| compound | space group | system | method | remark | result |
|---|---|---|---|---|---|
| HfO2 | Pca21 | Si on Hf's site next to Ta on Hf's site, charge -1, C1 symmetry, atom: the defect's Si, with 3 O as neighbours | HSE06 at r2SCAN's lattice | - | single-atom (Einstein) wavenumber (stiffest axis, with all other atoms held) 439 cm-1 |
| disilicon dinitride oxide | #36 | nitrogen on the oxygen site, charge 0, Cs symmetry, atom: the defect's N, with 2 Si as neighbours | RPBE at r2SCAN's lattice | - | single-atom (Einstein) wavenumber (stiffest axis, with all other atoms held) 996 cm-1 |
| 4H-silicon carbide | #186 | magnesium on the silicon site paired with silicon on the carbon site, 4H polytype, charge +4, Cs symmetry, atom: the defect's Si, with 4 C, 1 Mg and 3 Si as neighbours | DFT (r2SCAN) | further local modes may be missing | single-atom (Einstein) wavenumber (stiffest axis, with all other atoms held) 562 cm-1; single-atom (Einstein) wavenumber (middle axis, with all other atoms held) 526 cm-1; single-atom (Einstein) wavenumber (softest axis, with all other atoms held) 478 cm-1 |
| monoclinic zirconia | #14 | chlorine on the oxygen site paired with strontium on the zirconium site, charge +4, at a 3-fold site of O, C1 symmetry, atom: the defect's Cl, with 2 O, 3 Zr and 1 Sr as neighbours | RPBE at r2SCAN's lattice | - | single-atom (Einstein) wavenumber (stiffest axis, with all other atoms held) 459 cm-1 |
| wurtzite aluminum nitride | - | lithium on the aluminum site paired with the hydrogen interstitial, charge +1, Cs symmetry, atom: the defect's H, with 1 N and 1 Li as neighbours | DFT (r2SCAN) | the ground state's spin is unsure | single-atom (Einstein) wavenumber (stiffest axis, with all other atoms held) 3371 cm-1; single-atom (Einstein) wavenumber (middle axis, with all other atoms held) 744 cm-1; single-atom (Einstein) wavenumber (softest axis, with all other atoms held) 733 cm-1 |
| BN | F-43m | O on N's site next to O on N's site, charge 0, Cs symmetry, atom: the defect's O with the shorter distance to its nearest B, with 3 B as neighbours | PBEsol at r2SCAN's lattice | - | single-atom (Einstein) wavenumber (stiffest axis, with all other atoms held) 832 cm-1 |